Compound & Symmetry & Functional & Volume [Å³ per atom] \\
\hline
Pd2PtSb3 & P6_322, #182 & r2SCAN meta-GGA & 20.7 \\
CoOs3Si6 & P-4c2, #116 & r2SCAN meta-GGA & 13.5 \\
Sc3HfHgB7 & P-31m & r2SCAN meta-GGA & 11.4 \\
Na2Mo3S4 & P-1 & r2SCAN meta-GGA & 18.4 \\